First-principles data

Ti vacancy in a stack of monoclinic HfO2(010) between TiN(001) electrodes with 3.7 more O per nm², 4.2 Å deep in the electrode from interface 1, site with 6 N nearest neighbours, areal density 9.4×10¹³ cm⁻² / DFT-PBEsol (remark: one site in one model; not checked against measurements) / formation energy at the electrode's Fermi level (against hcp Ti): 3.57 eV